DFT results

According to AM05, NaIn2BiI6 [R3] has an elastic constant C13 of 11.17 GPa, an elastic constant C33 of 12.73 GPa, an elastic constant C44 of 3.16 GPa, a Poisson's ratio (Hill average) of 0.418, a longitudinal speed of sound in a polycrystal of 1.879 km/s and a transverse speed of sound in a polycrystal of 0.703 km/s. According to AM05, Pt$_{7}$Ni [No. 225] (remark: doubtful) has a magnetic moment of 0.23 μB per atom.